Computed values

Within r²SCAN+rVV10//rev-vdW-DF2, the reaction PhEt* → cyclo[C(CHCH3)CHCHCHCHCH]* + H* on Mo(321) (PhEt: ethylbenzene) (remark: the same calculation in rev-vdW-DF2 missed its lab check) is found to have a forward activation barrier from the adsorbed reactant of 0.19 eV and an apparent activation energy relative to the gas-phase reactant of -2.81 eV.
the elementary step cyclo[CH(O)CHCH2CH2CHCH]* → cyclo[CH(O)CHCH2CHCHCH]* + H* on the Ir(111) surface was studied in RPBE//rev-vdW-DF2, where its forward activation barrier from the adsorbed reactant equals 0.36 eV.
CH3C(C)CH* → CH2C(C)CH* + H* on Ru(10-15) was studied in optB88-vdW//rev-vdW-DF2 (remark: the same calculation in rev-vdW-DF2 missed its lab check), where its forward activation barrier from the adsorbed reactant equals 0.89 eV.
the reaction MoCp2* → Mo(cyclo[CCHCHCHCH])(Cp)* + H* on Si-terminated Mo3Si(110) was studied in r²SCAN+rVV10//rev-vdW-DF2 (remark: the same calculation in rev-vdW-DF2 missed its lab check), where its forward activation barrier from the adsorbed reactant equals 0.44 eV.
dissociation of adsorbed OSiO into SiO* and O* on Si-terminated t-MoSi2(112) (tetragonal) was studied in rev-vdW-DF2 (remark: this method missed its lab check; the surface itself rearranges), where its forward activation barrier from the adsorbed reactant equals 1.10 eV.
Within optB88-vdW//rev-vdW-DF2, the reaction Rh(C2H4)2(acac)* → Rh(C2H4)(acac)* + C2H4* on Rh(111) (acac: acetylacetonate) (remark: the same calculation in rev-vdW-DF2 missed its lab check; it probably has a faster way to split; DFT didn't follow the whole path) is found to have a forward activation barrier from the adsorbed reactant of 0.43 eV and an apparent activation energy relative to the gas-phase reactant of -2.06 eV.
Within r²SCAN+rVV10//rev-vdW-DF2, the reaction Al(MeCp)(CH3)* → Al(CH3)* + (MeCp)* on Al/Sc-terminated Al3Sc(111) (remark: the same calculation in rev-vdW-DF2 missed its lab check; the saddle has no imaginary mode on a rigid slab) is found to have a forward activation barrier from the adsorbed reactant of 0.07 eV.
Within rev-vdW-DF2, the reaction CH3CHCHC* → CH2CHCHC* + H* on Ru/Si-terminated CsCl-type RuSi(110) (remark: this method missed its lab check) is found to have a forward activation barrier from the adsorbed reactant of 1.01 eV.